First-principles data

compound & system & method & remark & Wiberg bond order (WBO) of the gallium–phosphorus bond to the leaving group & IAO charge on the central Ga atom [e] & IAO-derived partial atomic charge on the P being displaced [e] \\
\hline
TS3, aqueous H2O2 oxidation of Ga-P in GaCl2(H2O)-PH2 (GaP cluster model) & 3 further explicit waters, etchant at 1 mol/L, multistep oxidation; at this point: P-O forms, Ga-P breaks, O-O breaks and H transfer & ωB97M-V/SMD//B3LYP-D4 & probably too high, as this functional overestimates saddles with a long O-O bond & 0.21 & 0.98 & 0.38 \\